formula & symmetry & system & method & mean density of states in a window of roughly ±0.4 eV centred on E$_{F}$ [states/eV per atom] \\
\hline
In$_{4}$PAsSb$_{2}$ & #160 & (0001) biaxial strain, ε$_{∥}$ = -0.5% & vdW-DF-cx & 0.063 \\
Ti2NO & R-3m & neutral B interstitial, 28-atom cell & PBEsol & 0.399 \\